Simulation summary

compound	system	theory	remark	defect level (+2/+1) above the valence band edge of monolayer WS2 [eV]
S on O's site near the interface of amorphous HfO2 on monolayer WS2	1.3 Å into the amorphous HfO2 from interface 1, at a site bonded to 3 Hf	TASK	one site in one model; a metastable level in HSE06; includes a wider rearrangement of the stack; the same calculation in HSE06 missed its lab check	0.61